At the r2SCAN ΔSCF on r2SCAN+rVV10 geometries level, an F atom (in HF, which has no bond to the surface; bonded to H; donating an H bond to F) of reacted F2 (split into HF (with H from the slab, with no bond to the surface) and F (on Al)) on AlN(0001) with three NH2 and one NH3 per four outermost Al atoms, one on each (coverage 1.00 per nm²) (remark: its lab check passed, but had no case like this; the slab has an unscreened polarization field; the slab's own field lowers the top's lines by roughly 0.55 eV against the substrate's; other products may be lower) shows a core-level F 1s binding energy (from the vacuum level of the adsorbate-free surface, calibrated to one measured line) of 690.67 eV.

At the RPBE ΔSCF on r2SCAN+rVV10 geometries level, an F atom (bonded to Si, and to Mo of the surface; one of 3 alike) of intact adsorbed SiF4 on bare Mo(110) (coverage 0.89 per nm²) (remark: its lab check passed, but had no case like this; at best metastable, as a reacted form is lower) shows a core-level F 1s binding energy (from the Fermi level, calibrated to one measured line) of 685.11 eV.

According to RPBE ΔSCF on r2SCAN+rVV10 geometries, an F atom (bonded to Ir of the surface) of intact adsorbed ClF3 on Ir(111), with a quarter layer of O in fcc hollows (2×2) (coverage 0.98 per nm²) (remark: its lab check passed, but had no case like this; partly dissociated, with a bond stretched by over 18%; at best metastable, as a reacted form is lower) has a core-level F 1s binding energy (from the Fermi level, calibrated to one measured line) of 682.64 eV.

At the RPBE ΔSCF on r2SCAN+rVV10 geometries level, an F atom (in F3Ge; bonded to Ge, and to Cu of the surface; one of 2 alike) of reacted GeF4 (split into F3Ge (on Cu) and F (on Cu)) on bare Cu(111) (coverage 1.14 per nm²) (remark: its lab check passed, but had no case like this; other products may be lower) shows a core-level F 1s binding energy (from the Fermi level, calibrated to one measured line) of 684.05 eV.

According to RPBE ΔSCF on r2SCAN+rVV10 geometries, an F atom (bonded to 3 Rh of the surface) of adsorbed atomic F on clean (111) surface of rhodium (coverage 1.01 per nm²) (remark: its lab check passed, but had no case like this) has a core-level F 1s binding energy (from the Fermi level, calibrated to one measured line) of 682.77 eV.

At the r2SCAN ΔSCF on r2SCAN+rVV10 geometries level, an F atom (in F3Si; bonded to Si; one of 3 alike) of reacted SiF4 (split into CH3F3Si (with CH3 from the slab, with no bond to the surface) and F (on Si)) on low-cristobalite SiO2 (101) facet carrying trimethylsilyloxy groups at 2.4/nm² and OH at 2.4/nm² (coverage 0.61 per nm²) (remark: its lab check passed, but had no case like this; one of several forms of this termination; other products may be lower) shows a core-level F 1s binding energy (from the vacuum level of the adsorbate-free surface, calibrated to one measured line) of 692.28 eV.

According to r2SCAN ΔSCF on r2SCAN+rVV10 geometries, an F atom (in C2F3O; bonded to C; one of 3 alike) of reacted CF3COOH (split into OH (on Si) and C2F3O (on Ni and Si)) on bare NiSi(010), in the setting Pnma, whose b is the shortest axis (coverage 0.89 per nm²) (remark: its lab check passed, but had no case like this; the thin slab distorts; the surface is metastable, as it has a lower form; other products may be lower) has a core-level F 1s binding energy (from the Fermi level, calibrated to one measured line) of 686.75 eV.

According to PBEsol ΔSCF on HSE06 geometries, an added F atom (bonded to 1 Si at 1.61 Å; 0.1 Å into the Si from the interface) at a Si dangling bond (backed by three Si, a centre of the Pb family) with added F (charge 0; 0.5 Å into the Si from the interface) in a stack of structural model 3 of SiO2 on (001)-oriented Si (remark: atoms' shifts narrowly missed their lab check; one small model of the interface) has a core-level F 1s binding energy (from the valence band maximum of Si, calibrated to one measured line) of 685.32 eV.

According to PBEsol ΔSCF on r2SCAN+rVV10 geometries, a surface F atom (bonded to 2 Hf; level with the surface's top heavy atom; one of 4 alike) of fluorinated monoclinic HfO2(001) surface with 7.6 bridging F atoms per nm² (remark: its lab check passed, but had no case like this; one of several forms of this termination; the surface is metastable, as it has a lower form) has a core-level F 1s binding energy (from the vacuum level, calibrated to one measured line) of 690.87 eV.

According to r2SCAN ΔSCF on r2SCAN+rVV10 geometries, an F atom (bonded to Si of the surface) of reacted SiMe3F (split into C3H9Si (on Si) and F (on Si)) on bare Si(100), with buckled dimers (p(2×2)) (coverage 0.85 per nm²) (remark: its lab check passed, but had no case like this; other products may be lower) has a core-level F 1s binding energy (from the vacuum level of the adsorbate-free surface, calibrated to one measured line) of 690.47 eV.

At the PBEsol ΔSCF on r2SCAN+rVV10 geometries level, an F atom (bonded to W; one of 3 alike) of intact adsorbed WF6 on amorphous Al2O3 with 7.2 F atoms/nm² (coverage 0.90 per nm²) (remark: its lab check passed, but had no case like this; one small patch, and a learned potential made the glass; the surface is metastable, as it has a lower form; a bond of the surface opens; less sure, as electrons probably drifted into a level that the hole pulls down) shows a core-level F 1s binding energy (from the vacuum level of the adsorbate-free surface, calibrated to one measured line) of 692.33 eV.

According to r2SCAN ΔSCF, an added F atom (bonded to 2 Hf at 2.23 to 2.45 Å and 1 W at 2.31 Å; 1.9 Å into the orthorhombic Hf0.5Zr0.5O2 from the electrode's outer plane that the polarization points away from) at F on O's site (1.9 Å into the orthorhombic Hf0.5Zr0.5O2 from the electrode's outer plane that the polarization points away from) in a stack of orthorhombic Hf0.5Zr0.5O2 between W(001) electrodes with 6.0 more O per nm² (remark: atoms' shifts narrowly missed their lab check; one small model of the interface; the stack has a lower, rebuilt form; the oxide's binding energies are probably too high) has a core-level F 1s binding energy (from the Fermi level, calibrated to one measured line) of 685.07 eV.

At the r2SCAN ΔSCF on r2SCAN+rVV10 geometries level, an F atom (bonded to C; one of 4 alike) of gaseous tetrafluoroethylene (C2F4) (isolated molecule) shows a core-level F 1s binding energy (from the vacuum level, calibrated to one measured line) of 694.88 eV, a core-level F 1s binding-energy shift (relative to F bonded to H in gaseous HF) of 0.57 eV, an initial-state part of the F 1s shift (relative to F bonded to H in gaseous HF) of 1.92 eV and a final-state (screening) part of the F 1s shift (relative to F bonded to H in gaseous HF) of -1.35 eV.

At the RPBE ΔSCF on r2SCAN+rVV10 geometries level, an F atom (in F5Mo; bonded to Mo) of the adsorbed product of the step MoF6 → MoF5* + F* on clean (0001) surface of cobalt (coverage 1.19 per nm²) (remark: its lab check passed, but had no case like this; the product may have lower forms) shows a core-level F 1s binding energy (from the Fermi level, calibrated to one measured line) of 683.30 eV.

According to PBEsol ΔSCF on r2SCAN+rVV10 geometries, an F atom (bonded to Ti of the surface; one of 3 alike) of reacted SF6 (split into F3S (on Si) and 3 × F (on Ti)) on bare (001) surface of C54-TiSi2 (coverage 0.64 per nm²) (remark: its lab check passed, but had no case like this; the thin slab distorts; the surface is metastable, as it has a lower form; other products may be lower) has a core-level F 1s binding energy (from the Fermi level, calibrated to one measured line) of 683.89 eV.

At the r2SCAN ΔSCF on r2SCAN+rVV10 geometries level, an F atom (bonded to Al and Ru of the surface; one of 3 alike) of reacted hexafluorobutadiene (split into 3 × F (on Al and Ru) and C4F3 (on Al and Ru)) on pristine RuAl (110) facet (coverage 1.00 per nm²) (remark: its lab check passed, but had no case like this; other products may be lower) shows a core-level F 1s binding energy (from the Fermi level, calibrated to one measured line) of 684.22 eV.

According to PBEsol ΔSCF on r2SCAN+rVV10 geometries, an F atom (in F3S, which has no bond to the surface; bonded to S; one of 3 alike) of reacted SF6 (split into F3S (with no bond to the surface) and 3 × F (on Ru)) on Ru(0001)-p(2×2)-O (θ = 1/4, hcp sites) (coverage 0.99 per nm²) (remark: its lab check passed, but had no case like this; other products may be lower; a charge-transfer final state, so the main line may lie higher) has a core-level F 1s binding energy (from the Fermi level, calibrated to one measured line) of 686.90 eV.

According to RPBE ΔSCF on r2SCAN+rVV10 geometries, an F atom (in F5Mo; bonded to Mo) of the adsorbed product of the step MoF6 → MoF5* + F* on pristine TiN (100) facet (coverage 0.86 per nm²) (remark: its lab check passed, but had no case like this; the program warned about the relaxation's electronic state; may be in another magnetic state; the product may have lower forms) has a core-level F 1s binding energy (from the Fermi level, calibrated to one measured line) of 683.07 eV.

According to r2SCAN ΔSCF on r2SCAN+rVV10 geometries, an F atom (bonded to Xe, and to In of the surface) of intact adsorbed XeF2 on clean amorphous InGaZnO4 surface (coverage 0.86 per nm²) (remark: its lab check passed, but had no case like this; one small patch, and a learned potential made the glass; at best metastable, as a reacted form is lower; less sure, as electrons probably drifted into a level that the hole pulls down) has a core-level F 1s binding energy (from the vacuum level of the adsorbate-free surface, calibrated to one measured line) of 691.04 eV.

According to r2SCAN ΔSCF on r2SCAN+rVV10 geometries, an F atom (bonded to C; one of 2 alike) of gaseous carbonyl fluoride (COF2) (isolated molecule) has a core-level F 1s binding energy (from the vacuum level, calibrated to one measured line) of 695.54 eV, a core-level F 1s binding-energy shift (relative to F bonded to H in gaseous HF) of 1.23 eV, an initial-state part of the F 1s shift (relative to F bonded to H in gaseous HF) of 2.36 eV and a final-state (screening) part of the F 1s shift (relative to F bonded to H in gaseous HF) of -1.13 eV.

According to r2SCAN ΔSCF on r2SCAN+rVV10 geometries, an F atom (in F4Mo; bonded to Mo; one of 3 alike) of reacted MoF6 (split into F4Mo (on Co and Si) and 2 × F (on Si)) on pristine CoSi2(111) terminated by a complete Si–Co–Si triple layer (coverage 0.91 per nm²) (remark: its lab check passed, but had no case like this; other products may be lower) has a core-level F 1s binding energy (from the Fermi level, calibrated to one measured line) of 684.32 eV.

According to r2SCAN ΔSCF on r2SCAN+rVV10 geometries, a surface F atom (bonded to 2 Ga; 0.5 Å below the surface's top heavy atom; one of 6 alike) of GaN(0001) with 3/4 ML of F (1 ML = one per top-layer Ga atom) (remark: its lab check passed, but had no case like this; the slab has an unscreened polarization field) has a core-level F 1s binding energy (from the vacuum level, calibrated to one measured line) of 691.31 eV.

At the PBEsol ΔSCF on r2SCAN+rVV10 geometries level, an F atom (bonded to W; F-W 1.88 Å) of intact adsorbed WF6 on pristine NiAl (110) facet (coverage 1.08 per nm²) (remark: its lab check passed, but had no case like this; partly dissociated, with a bond stretched by over 18%; may be in another magnetic state; at best metastable, as a reacted form is lower) shows a core-level F 1s binding energy (from the Fermi level, calibrated to one measured line) of 683.95 eV.

According to PBEsol ΔSCF on HSE06 geometries, an added F atom (bonded to 1 C at 1.43 Å; 0.7 Å into the amorphous SiO2 from the interface at the C face (000-1) of 4H-SiC) at a C dangling bond (backed by three Si) with added F (charge 0; at the interface at the C face (000-1) of 4H-SiC) in a stack of model 3 of SiO2 on polar 4H-SiC surfaces (remark: atoms' shifts narrowly missed their lab check; one small model of the interface) has a core-level F 1s binding energy (from the valence band maximum of 4H-SiC, calibrated to one measured line) of 684.76 eV.

At the HSE06 ΔSCF on r2SCAN+rVV10 geometries level, an F atom (bonded to W, and to Si of the surface) of intact adsorbed WF6 on amorphous Si3N4 with areal densities of 4.3 × 10¹⁴ NH2/cm² and 4.3 × 10¹⁴ NH/cm² (coverage 0.86 per nm²) (remark: its lab check passed, but had no case like this; one small patch, and a learned potential made the glass; the surface is metastable, as it has a lower form; partly dissociated, with a bond stretched by over 18%) shows a core-level F 1s binding energy (from the vacuum level of the adsorbate-free surface, calibrated to one measured line) of 689.21 eV.

According to r2SCAN ΔSCF on r2SCAN+rVV10 geometries, an F atom (in F4Mo; bonded to Mo) of reacted MoF6 (split into F4Mo (on W) and 2 × F (on W)) on clean (110) surface of tungsten (coverage 0.88 per nm²) (remark: its lab check passed, but had no case like this; other products may be lower) has a core-level F 1s binding energy (from the Fermi level, calibrated to one measured line) of 683.50 eV.